{"formula": "Zn3Pb2S3Se2", "sg": "R3m", "xc": "r2SCAN", "remark": "without LO-TO splitting", "ω_max(Γ) [cm-1]": 299}
{"formula": "CaAg2Sn", "sg": "P4/mmm", "xc": "PET-OMat-S (machine-learned potential)", "remark": "without LO-TO splitting", "ω_max(Γ) [cm-1]": 190}
{"formula": "lead zinc tin telluride Pb2ZnSnTe4", "sg": "R-3m", "case": "in the Pb2CdSnTe4 lattice", "xc": "MACE-MPA-0 (machine-learned potential)", "remark": "without LO-TO splitting", "ω_max(Γ) [cm-1]": 128}
{"formula": "calcium lithium arsenide CaLiAs", "sg": "I4/mmm", "xc": "r2SCAN", "remark": "without LO-TO splitting", "ω_max(Γ) [cm-1]": 362}
{"formula": "chalcopyrite SnCdSb2", "xc": "PBEsol", "remark": "without LO-TO splitting", "ω_max(Γ) [cm-1]": 177}
{"formula": "TiZrC", "sg": "P3m1", "xc": "HSE06", "remark": "without LO-TO splitting", "ω_max(Γ) [cm-1]": 595}
{"formula": "BiLaRbKSe4", "sg": "P2/m", "xc": "r2SCAN", "remark": "without LO-TO splitting", "ω_max(Γ) [cm-1]": 167}
{"formula": "niobium metal", "sg": "Fddd", "case": "(010) in-plane biaxial strain of +0.75%", "xc": "r2SCAN", "remark": "without LO-TO splitting", "ω_max(Γ) [cm-1]": 222}